DFT results

InIr4La (F-43m, #216); r2SCAN; optical reflectivity R at 450 nm 57 %; optical reflectivity R at 550 nm 70 %; optical reflectivity R at 633 nm 68 %; optical reflectivity R at 650 nm 68 %
HfPd2Pt (I4/mmm, #139); r2SCAN; average Bader charge of Hf 1.88 e; average Bader charge of Pd -0.48 e; average Bader charge of Pt -0.91 e
Al5Ba5Ga (P-6m2, #187); r2SCAN; E_form -0.3 eV/atom
NpO6PmSc (P-31c, #163); r2SCAN; VB1–VB2 splitting in the spin channel of the VBM 0.00 eV; separation of the valence-band edges of the two spin channels 0.66 eV